First-principles data

Within r2SCAN, La3Ru2Sn3 in #12 is found to have a ΔEf of -0.68 eV per atom.

Within r2SCAN+rVV10, SmBiS3 in #62 is found to have a ΔEf of -1.44 eV per atom.